{"compound": "the reaction H2* → 2 H* on Rh(111) precovered with 7.0 Cl per nm²", "system": "1.01 nm² cell", "method": "rev-vdW-DF2", "remark": "this method missed its lab check on clean surfaces' barriers; it binds differently on the clean surface", "energy of the transition state less that on the clean surface, both relative to the gas [eV]": 0.62}
{"compound": "an adlayer of dmbd on Al-terminated RuAl(100)", "system": "1.61 nm² cell, dmbd: 2,3-dimethylbutadiene", "method": "RPBE//rev-vdW-DF2", "remark": "not checked against measurements; at best metastable in rev-vdW-DF2; a forced packing, past saturation", "mean adsorption energy per adsorbate (negative if bound) (5.0 per nm²) [eV]": 2.38}
{"compound": "reaction cyclo[CH(SiH2)CHCHCHCH]* → cyclo[CH(SiH)CHCHCHCH]* + H* on Ni/Si-terminated NiSi(010) (axes b < a < c)", "method": "r²SCAN+rVV10//rev-vdW-DF2", "remark": "the same calculation in rev-vdW-DF2 missed its lab check", "activation barrier from the adsorbed reactant [eV]": 0.25}
{"compound": "SnF4(001)", "system": "reaction Sn* + 4 F* + HI(g) → Sn vacancy + SnF3I(g) + HF(g) at a top Sn atom (originally bonded to 6 F), 1.65 nm² cell", "method": "ωB97M-V//r²SCAN+rVV10", "remark": "r2SCAN+rVV10 missed its lab check on which materials etch", "overall reaction energy per atom removed [eV]": 3.54}